Calculations on germanium on the silicon site near the interface of a-SiO2 on a-InGaZnO4 (2.4 Å into the amorphous SiO2 from interface 2, at a site bonded to 4 O, Fermi level at the VBM of amorphous InGaZnO4, against Ge and Si) with HSE06 (remark: one site in one model; not checked against measurements) yield a ΔHf (q = 0) of 3.67 eV.
With rev-vdW-DF2, we obtain for adsorbed AlHI on θ-CuAl2(101) with mixed Al/Cu termination (remark: this method missed its lab check) a formation energy from bulk Al and gaseous HI of -1.57 eV.
Calculations on the O-for-C substitution in the near-interface region of SiO2 on polar-oriented 4H-SiC (6.2 Å into the 4H-SiC from interface 2, the C face, (000-1), of 4H-SiC against SiO2, at a site bonded to 4 Si, Fermi level at the VBM of 4H-SiC, against O2 molecules and graphite) with r2SCAN (remark: one site in one model; not checked against measurements) yield a ΔHf (q = +2) of -3.45 eV, a ΔHf (q = +1) of -1.77 eV and a ΔHf (q = 0) of 0.28 eV.
With r2SCAN+rVV10//rev-vdW-DF2, we obtain for c-CCHCH(O)CHCH/Pt(111) (remark: the same calculation in rev-vdW-DF2 missed its lab check) an E_form (ref. H2O(g), CH4(g), H2(g)) of 6.73 eV.
With HISS, we obtain for O interstitial near the amorphous HfO2/amorphous InGa3Zn2O8 interface (1.1 Å into the amorphous InGa3Zn2O8 from interface 1, bonded to 1 Hf + 1 O at charge +2, bonded to 1 Ga + 1 Hf + 1 In at charge -2, Fermi level at the VBM of amorphous InGa3Zn2O8, against O2 molecules) (remark: one site in one model; includes a wider rearrangement of the stack; not converged with the cell's size; not checked against measurements) a ΔHf (q = -1) of 3.53 eV and a ΔHf (q = -2) of 5.18 eV.
Calculations on interstitial H near the interface of orthorhombic Hf0.5Zr0.5O2(100) on amorphous Al2O3 (5.4 Å into the amorphous Al2O3 from interface 2, bonded to 1 O at charge +1, bonded to 2 Al at charge -1, Fermi level at the VBM of orthorhombic Hf0.5Zr0.5O2, against H2 molecules) with HSE06 (remark: one site in one model; not checked against measurements) yield a ΔHf (q = +1) of -2.98 eV and a ΔHf (q = 0) of 2.64 eV.
Calculations on CHCHCHCHC/HfSi(210) (Si termination, lattice parameters b < c < a) with RPBE//rev-vdW-DF2 (remark: the same calculation in rev-vdW-DF2 missed its lab check) yield a formation energy with CH4(g) and H2(g) as reference states of 6.82 eV.
With r2SCAN, we obtain for V_Al near the interface of coherently strained Al0.25Ga0.75N on GaN(0001) (3.5 Å into the Al0.25Ga0.75N from interface 2, the N face, (000-1), of GaN against Al0.25Ga0.75N, at a site bonded to 4 N, Fermi level at the VBM of GaN, against fcc Al) (remark: one site in one model; not checked against measurements) a ΔHf (q = 0) of 9.36 eV, a ΔHf (q = -1) of 10.29 eV, a ΔHf (q = -2) of 11.59 eV and a ΔHf (q = -3) of 13.28 eV.
With r2SCAN, we obtain for vacant O site near the boundary between Al2SiO5 and GaN(0001) (a-Al2SiO5/GaN(000-1) N-face, interface 2, 4.8 Å into the a-Al2SiO5, site bonded to 3 Al, EF = E_VBM(GaN), O2 molecule reference) (remark: one site in one model; not converged with the cell's size; not checked against measurements) a ΔHf (q = 0) of 6.41 eV.
Calculations on the H adatom on Ta-precovered, Al-terminated Al3Ta(110) (17.9 Ta/nm²) (1.4 nm² surface supercell) with optB88-vdW//rev-vdW-DF2 (remark: the same calculation in rev-vdW-DF2 missed its lab check on clean surfaces) yield an energy of formation from H2(g) of -1.11 eV and a weakening of adsorption relative to the clean surface (positive if weaker) of -1.16 eV.
With RPBE//rev-vdW-DF2, we obtain for CCH2CCHCHCC_ads on iridium (100) (remark: the same calculation in rev-vdW-DF2 missed its lab check) a formation energy with CH4(g) and H2(g) as reference states of 8.47 eV.
Calculations on CH3CH(CH2)NC(CH3)NCH(CH3)CH3* on NiSi(010) (Ni/Si termination, cell with b < a < c) with r2SCAN+rVV10//rev-vdW-DF2 (remark: the same calculation in rev-vdW-DF2 missed its lab check) yield an E_form (ref. CH4(g), NH3(g), H2(g)) of 4.99 eV.
Calculations on V_O near the a-La2O3/a-SiO2 interface (depth 2.4 Å in a-La2O3 from interface 1, site with 3 La bonds, Fermi level at the a-La2O3 valence-band maximum, referenced to O2 molecules) with HSE06 (remark: one site in one model; not checked against measurements) yield a ΔHf (q = +1) of 1.76 eV, a ΔHf (q = 0) of 5.63 eV and a ΔHf (q = -1) of 9.95 eV.
With rev-vdW-DF2, we obtain for adsorbed atomic H on Al/Co-terminated, (110)-oriented CoAl predosed with O to a coverage of 4.4 × 10¹⁴ atoms/cm² (0.91 nm² surface supercell) (remark: this method missed its lab check on clean surfaces; the layer rearranges into a lower form than its reference) an energy of formation from H2(g) of -0.76 eV and a weakening of adsorption relative to the clean surface (positive if weaker) of -0.03 eV.
With HSE06, we obtain for V_Si near the Si4O5N2/Si(001) interface (Si region, 3.4 Å from interface no. 1, 4 Si in the site's first coordination shell, εF at the Si valence band top, atoms exchanged with elemental Si) (remark: one site in one model; the defect moves or rebonds away from this site; not checked against measurements) a ΔHf (q = -3) of 7.55 eV.
With r2SCAN+rVV10//rev-vdW-DF2, we obtain for CH2C(CH2)NC on Ni-terminated δ-Ni2Si(100) (b < a < c setting) with 7.6 Si nm⁻² preadsorbed (1.05 nm² surface supercell) (remark: the same calculation in rev-vdW-DF2 missed its lab check on clean surfaces) an E_form (ref. CH4(g), NH3(g), H2(g)) of 5.84 eV and a weakening of adsorption relative to the clean surface (positive if weaker) of 0.47 eV.
Calculations on Zr(CH3)Cl3/D0_23-ZrAl3(110) (Al-terminated) with optB88-vdW//rev-vdW-DF2 (remark: the same calculation in rev-vdW-DF2 missed its lab check) yield a ΔE_form (ref. Zr(s), CH4(g), HCl(g), H2(g)) of -6.08 eV.
Calculations on Nb(cyclo[CCHCHCHCH]) adsorbed on Si-terminated NbSi2(10-12) precovered with 15.6 Si per nm² (1.53 nm² surface supercell) with r2SCAN+rVV10//rev-vdW-DF2 (remark: the same calculation in rev-vdW-DF2 missed its lab check on clean surfaces; the surface itself rearranges; the layer rearranges into a lower form than its reference; the layer has a lower arrangement that the search missed; the layer is metastable) yield an E_f [reference phases: Nb(s), CH4(g), H2(g)] of 4.24 eV.
With r2SCAN, we obtain for V_As near the interface of coherently strained Al0.25Ga0.75As on GaAs(001) (3.5 Å into the GaAs from interface 1, at a site bonded to 4 Ga, Fermi level at the VBM of GaAs, against grey As) (remark: one site in one model; not checked against measurements) a ΔHf (q = +3) of 3.82 eV, a ΔHf (q = +2) of 3.65 eV, a ΔHf (q = +1) of 3.25 eV, a ΔHf (q = 0) of 3.74 eV and a ΔHf (q = -1) of 4.16 eV.
Calculations on a near-interface H interstitial at coherently strained In0.5Ga0.5As on InP(001) (8.9 Å into the In0.5Ga0.5As from interface 1, bonded to 1 As at charge +1, bonded to 1 Ga at charge -1, Fermi level at the VBM of In0.5Ga0.5As, against H2 molecules) with r2SCAN (remark: one site in one model; not checked against measurements) yield a ΔHf (q = +1) of 0.80 eV, a ΔHf (q = 0) of 1.61 eV and a ΔHf (q = -1) of 1.85 eV.
Calculations on an O vacancy near the SiO2/Si(001) interface (model 3) (0.4 Å into the amorphous SiO2 from interface 1, site bonded to 2 Si, EF at the VBM of Si, vs. O2 molecules) with HISS (remark: one site in one model; not checked against measurements) yield a ΔHf (q = +2) of 7.25 eV, a ΔHf (q = +1) of 7.63 eV and a ΔHf (q = 0) of 5.27 eV.
With optB88-vdW//rev-vdW-DF2, we obtain for SiHCl2 on Si-terminated TaSi2(10-12) with 6.5 I atoms per nm² preadsorbed (1.53 nm² surface supercell) (remark: the same calculation in rev-vdW-DF2 missed its lab check on clean surfaces; the surface itself rearranges; the layer rearranges into a higher form than its reference, and a lower one may exist; an adsorbed state may be short-lived; the search may have missed a lower arrangement of the layer) an E_form (ref. HCl(g), SiH4(g), H2(g)) of -1.13 eV and a weakening of adsorption relative to the clean surface (positive if weaker) of 1.34 eV.
With rev-vdW-DF2, we obtain for surface-bound CH3CH2CHC on aluminum-terminated Ni2Al3(10-11) (remark: this method missed its lab check) a formation energy with CH4(g) and H2(g) as reference states of 2.73 eV.
With r2SCAN+rVV10//rev-vdW-DF2, we obtain for CH2OH adsorbed on Mo(110) precovered with 8.0 O per nm² (1.12 nm² cell) (remark: the same calculation in rev-vdW-DF2 missed its lab check on clean surfaces) an E_form (ref. CH4(g), H2O(g), H2(g)) of 0.72 eV and a weakening of adsorption relative to the clean surface (positive if weaker) of 0.26 eV.
With HISS, we obtain for an O vacancy near the interface of HfO2 on In-terminated InP(001) (1.2 Å into the amorphous HfO2 from interface 1, the upper cation-terminated (001) face of InP against HfO2, at a site bonded to 2 Hf + 1 In, Fermi level at the VBM of InP, against O2 molecules) (remark: one site in one model; a nearby site is lower; a lower state of another sort isn't counted; a lower structure may be missing; not checked against measurements) a ΔHf (q = +2) of 2.19 eV.
With rev-vdW-DF2, we obtain for atomic H on the (0001) facet of Ru precovered with 3.1 N,N′-dimethylacetamidinate ligands per square nanometre (1.59 nm² cell, Me-amd: N,N'-dimethylacetamidinate) (remark: this method missed its lab check on clean surfaces) an energy of formation from H2(g) of -0.58 eV.
With HSE06, we obtain for H_i near the o-HfO2(100)/a-Al2O3 interface (3.6 Å into the amorphous Al2O3 from interface 1, bonded to 1 O at charge +1, bonded to 2 Al at charge -1, Fermi level at the VBM of orthorhombic HfO2, against H2 molecules) (remark: one site in one model; not checked against measurements) a ΔHf (q = 0) of 2.55 eV and a ΔHf (q = -1) of 4.93 eV.
Calculations on O interstitial near the amorphous Al2O3/amorphous In3GaZn2O8 interface (6.2 Å into the amorphous In3GaZn2O8 from interface 2, bonded to 1 In + 2 O at charge +2, bonded to 2 In + 1 Zn at charge -2, Fermi level at the VBM of amorphous In3GaZn2O8, against O2 molecules) with HISS (remark: one site in one model; not converged with the cell's size; not checked against measurements) yield a ΔHf (q = +2) of -2.57 eV.
Calculations on CH3CH2O(ad) on a Rh(111) slab preloaded with 1.9 C5H4Et groups per nm² (1.57 nm² surface supercell) with RPBE//rev-vdW-DF2 (remark: the same calculation in rev-vdW-DF2 missed its lab check on clean surfaces) yield an E_form (ref. CH4(g), H2O(g), H2(g)) of 2.27 eV.
Calculations on AlH(CH3) adsorbed on (110)-oriented RhAl with Al/Rh termination after predeposition of 15.8 Rh atoms/nm² (1.01 nm² surface supercell) with RPBE//rev-vdW-DF2 (remark: the same calculation in rev-vdW-DF2 missed its lab check on clean surfaces; a bond is so stretched that an adsorbate may be little more than its pieces; a pose with a barely broken bond is lower; an adsorbed state may be short-lived) yield a formation energy from bulk Al and gaseous CH4 of -1.34 eV and a weakening of adsorption relative to the clean surface (positive if weaker) of -0.39 eV.
Calculations on atomic H adsorbed on Co/Si-terminated CoSi(100) precovered with 3.2 Me-amd per nm² (1.56 nm² cell, Me-amd: N,N'-dimethylacetamidinate) with optB88-vdW//rev-vdW-DF2 (remark: the same calculation in rev-vdW-DF2 missed its lab check on clean surfaces; the layer rearranges into a lower form than its reference) yield an energy of formation from H2(g) of -0.36 eV.
Calculations on cyclo[CCHCHCHCH] adsorbed on Mo/N-terminated β-Mo2N(001) with r2SCAN+rVV10//rev-vdW-DF2 (remark: the same calculation in rev-vdW-DF2 missed its lab check) yield a formation energy with CH4(g) and H2(g) as reference states of 4.75 eV.